Q: What does r²SCAN with independent particles and HSE06's gap give for O6PoTi2 [Pbcn] (gap: HSE06, wavelength: 589, thickness: 500)?
A: The polarization anisotropy of the absorption onset is 0.08 eV, the linear absorption coefficient at a wavelength of 589 nm is 0.00 per μm, the theoretical maximum solar cell efficiency for a film 500 nm thick is 0.0 %, the independent-particle electronic dielectric constant is 6.21 and the Abbe no. is 17.2.